First-principles data

Task: estimate the ωB97M-V/SMD//B3LYP-D4 with no outer waters result for aqueous [Sc(H2PO4)2(H2O)4]⁺ (octahedral, singlet, ligand bound by 2 phosphoryl O, protonated at phosphoryl O ×4; ligand, in any protonation state: phosphate).
Answer: intrinsic atomic orbital partial charge on scandium 1.44 e, average H2PO4 ligand charge (IAO) -0.59 e, mean IAO fragment charge per aquo ligand 0.18 e and most positive IAO partial charge among the hydrogen atoms 0.448 e